Formula	Space group	Theory	Result
orthorhombic La₄P₃S	Cmmm	r²SCAN+rVV10	avg. Bader charge (La) 1.69 e; avg. Bader charge (P) -1.77 e; avg. Bader charge (S) -1.45 e
orthorhombic NbMo	Imma	r2SCAN	avg. Bader charge (Nb) 0.49 e; avg. Bader charge (Mo) -0.49 e
triclinic C₆H₅IN₂O₂	P1̄	r²SCAN+rVV10	avg. Bader charge (C) 0.09 e; avg. Bader charge (H) 0.24 e; avg. Bader charge (O) -0.52 e; avg. Bader charge (N) -0.45 e; avg. Bader charge (I) 0.18 e
trigonal CoCrTeO₆	P3̄1c	r²SCAN+U	avg. Bader charge (Co) 1.53 e; avg. Bader charge (Cr) 2.04 e; avg. Bader charge (Te) 3.41 e; avg. Bader charge (O) -1.16 e
Mg2CoF6	R3	r²SCAN+U	avg. Bader charge (Mg) 1.79 e; avg. Bader charge (Co) 1.55 e; avg. Bader charge (F) -0.86 e
hexagonal BaNiCuSi	P6̄m2	r2SCAN	avg. Bader charge (Ba) 1.16 e; avg. Bader charge (Ni) -0.51 e; avg. Bader charge (Cu) -0.34 e; avg. Bader charge (Si) -0.32 e
tetragonal Fe₅Pt₄	I4/mmm	r2SCAN	avg. Bader charge (Fe) 0.61 e; avg. Bader charge (Pt) -0.76 e
orthorhombic Sc₃PtZn	Cmcm	r2SCAN	avg. Bader charge (Sc) 1.27 e; avg. Bader charge (Pt) -2.48 e; avg. Bader charge (Zn) -1.11 e
triclinic C₁₄H₁₈ClNO₃	P1̄	r²SCAN+rVV10	avg. Bader charge (C) 0.27 e; avg. Bader charge (H) 0.07 e; avg. Bader charge (O) -1.20 e; avg. Bader charge (N) -1.27 e; avg. Bader charge (Cl) -0.28 e
tetragonal SrLa₂Au₃	P4/mmm	r2SCAN	avg. Bader charge (Sr) 1.35 e; avg. Bader charge (La) 1.51 e; avg. Bader charge (Au) -1.46 e
monoclinic Y₆Ge₂SbSe₃	C2/m	r²SCAN+rVV10	avg. Bader charge (Y) 1.75 e; avg. Bader charge (Ge) -2.11 e; avg. Bader charge (Sb) -1.77 e; avg. Bader charge (Se) -1.50 e
monoclinic Pd₄Pt₅Ag₂	C2/m	r2SCAN	avg. Bader charge (Pd) 0.03 e; avg. Bader charge (Pt) -0.11 e; avg. Bader charge (Ag) 0.22 e
Sr4V2O4(Se2O5)(SeO3)4	Fdd2	r2SCAN	avg. Bader charge (Sr) 1.70 e; avg. Bader charge (V) 2.28 e; avg. Bader charge (Se) 2.08 e; avg. Bader charge (O) -1.13 e
Zr3Rh2Ga4	P-6	r2SCAN	avg. Bader charge (Zr) 1.58 e; avg. Bader charge (Rh) -1.57 e; avg. Bader charge (Ga) -0.40 e
hexagonal K₂Mo₃As₃	P6̄m2	r²SCAN+rVV10	avg. Bader charge (K) 0.77 e; avg. Bader charge (Mo) 0.53 e; avg. Bader charge (As) -1.04 e
BaSrZn2Ge2	P-3m1	r2SCAN	avg. Bader charge (Ba) 1.26 e; avg. Bader charge (Sr) 1.40 e; avg. Bader charge (Zn) -0.11 e; avg. Bader charge (Ge) -1.22 e
MnNi4Sb	C2/m	r2SCAN	avg. Bader charge (Mn) 0.68 e; avg. Bader charge (Ni) -0.20 e; avg. Bader charge (Sb) 0.11 e
tetragonal MgAgAu₂	I4/mmm	r2SCAN	avg. Bader charge (Mg) 1.63 e; avg. Bader charge (Ag) -0.09 e; avg. Bader charge (Au) -0.77 e
Sr2CoMnO6	I4/mmm	r²SCAN+U	avg. Bader charge (Sr) 1.63 e; avg. Bader charge (Co) 1.77 e; avg. Bader charge (Mn) 1.98 e; avg. Bader charge (O) -1.17 e
monoclinic NiPd₂Se₄	C2/m	r2SCAN	avg. Bader charge (Ni) 0.47 e; avg. Bader charge (Pd) 0.25 e; avg. Bader charge (Se) -0.24 e
Pt2Cu9Au	P4/mmm	r2SCAN	avg. Bader charge (Pt) -0.69 e; avg. Bader charge (Cu) 0.22 e; avg. Bader charge (Au) -0.57 e
tetragonal PdPt₇Bi₂Sb₂	I4/mmm	r2SCAN	avg. Bader charge (Pd) 0.18 e; avg. Bader charge (Pt) -0.46 e; avg. Bader charge (Bi) 0.68 e; avg. Bader charge (Sb) 0.82 e
monoclinic CdUO₂(TeO₃)₂	C2/m	r²SCAN+rVV10	avg. Bader charge (Cd) 1.40 e; avg. Bader charge (U) 3.06 e; avg. Bader charge (Te) 2.37 e; avg. Bader charge (O) -1.15 e
monoclinic YSe₃O₉	Cc	r2SCAN	avg. Bader charge (Y) 2.38 e; avg. Bader charge (Se) 2.48 e; avg. Bader charge (O) -1.09 e